the cubic PbTiO3(100)/tetragonal ZrO2(001) heterojunction was studied in r²SCAN+rVV10 with HSE06 band edges, where its VBO (PbTiO3 − ZrO2) equals 1.77 eV and its CBO (PbTiO3 − ZrO2) equals -1.22 eV.